Task: estimate the PBEsol result for trigonal NiCo$_{2}$Fe in P3m1.
Answer: enthalpy of formation 0.0 eV per atom

Q: What does HSE06@PBE give for a sheet of PtSe$_{2}$ (platinum(IV) selenide)?
A: The ionization potential (IP) is 5.9 eV.

Task: estimate the r²SCAN result for tetragonal CdMgGe$_{2}$As$_{4}$ in I-4 (superlattice period 1 + 1).
Answer: average electron effective mass 0.06 mₑ

Task: estimate the HSE06@PBE result for a sheet of GaSe (gallium monoselenide) (two monolayers stacked with a 180° twist, selenium over hollow sites).
Answer: ionization potential (IP) 5.8 eV

Task: estimate the MACE-MPA-0 (machine-learned potential) result for trigonal SbAlNAs in P3m1.
Answer: V/N 20 Å3/atom

Task: estimate the MS2 result for SnCsIBr$_{2}$ perovskite in P4/mmm.
Answer: harmonic average of the effective mass of holes over crystal directions 0.045 mₑ

Task: estimate the LDA result for Ta3Ti in Cmmm.
Answer: density of states N(E) averaged over approximately E$_{F}$ ± 0.4 eV 1.559 states/eV per atom

Task: estimate the MACE-MPA-0 (machine-learned potential) result for trigonal CdMnAsI in P3m1.
Answer: stiffness matrix element C11 35.46 GPa, stiffness matrix element C12 47.62 GPa, stiffness matrix element C13 19.44 GPa, stiffness matrix element C33 63.93 GPa, stiffness matrix element C44 -0.21 GPa and maximum zone-centre phonon frequency ω$_{max}$ of the modelled cell 152.8 cm-1